DFT results

Q: What does the study of a defect in DD-RSH-CAM (with r²SCAN's lattice and size correction) give for S vacancy in ZnBeS2 (I-42d)?
A: The anion vacancy donor level below the conduction band minimum (DD-RSH-CAM) is 2.56 eV, the defect acceptor level above the VBM (DD-RSH-CAM) is 4.33 eV and the DD-RSH-CAM depth of the defect's deepest level from the nearer band edge is 2.15 eV.